Formula, Symmetry, Case, Method, Remark, Isotropic ¹⁷O hyperfine coupling a [MHz], Axial ¹⁷O hyperfine coupling b (A∥ = a + 2b) [MHz], Quadrupole coupling eQVzz/h of ¹⁷O [MHz], Net spin on the atom (in its Voronoi cell) [electrons]
monoclinic hafnium dioxide, -, "oxygen-oxygen pair (O_i–O_i), charge -1, spin 1/2, about C1 symmetry, nucleus: O with 2 O at 2.01 to 2.27 Å and 3 Hf at 2.09 to 2.36 Å, part of the defect and with the most spin", DD-PBE0 on HSE06 geometries, this charge is never the stable one, -54.5, -92.5, -7.97, 0.560
low quartz (silicon dioxide), -, "germanium-carbon pair (Ge_Si–C_Si), charge +1, spin 1/2, about C1 symmetry, nucleus: O with 1 Si at 1.66 Å, with the most spin", PBEsol on HSE06 geometries, -, -21.3, -119, -13.7, 0.825
alpha-aluminium oxide, -, "vacancy-chlorine pair (V_O–Cl_O), charge 0, spin 1/2, about C1 symmetry, nucleus: O with 4 Al at 1.85 to 2.05 Å, 2.95 Å from the atom with the most spin", PBEsol on HSE06 geometries, -, -39.1, -5.22, 2.54, 0.041
ordered Hf0.5Zr0.5O2, #7, "lanthanum replacing zirconium, polar orthorhombic phase, Hf and Zr in alternate (001) planes, charge +2, spin 3/2, about C1 symmetry, nucleus: O with 2 Hf at 2.09 to 2.32 Å, 1 Zr at 2.26 Å and 1 O at 2.29 Å, 2.81 Å from the atom with the most spin", PBEsol on HSE06 geometries, "a lower, rearranged state exists; the ground state is unsure; the defect's images may have set the spin's place", -9.11, -23.5, -6.86, 0.462